{"formula": "Bi3Se4", "sg": "R-3m, no. 166", "case": "Br_Se (6-fold site), 1/16 substitution", "xc": "r²SCAN+D3(BJ)", "ΔE_sub [eV]": 0.3}
{"formula": "GaSBr", "sg": "Pmn21, no. 31", "case": "Pb_Ga, 1/8 substitution", "xc": "M05-2X", "remark": "doubtful", "calculated largest energy gap near the Fermi level [eV]": 3.125}
{"formula": "Y5Pd4In", "sg": "P4/mmm", "case": "(110) surface, 9.9 Å film", "xc": "HSE", "remark": "doubtful: it includes the strain energy of another functional's geometry", "specific surface energy [J/m2]": 1.1}
{"formula": "ScHf2N3", "sg": "P-3m1, no. 164", "xc": "PET-OMAD-S (machine-learned potential)", "E_f [eV/atom]": -2.1}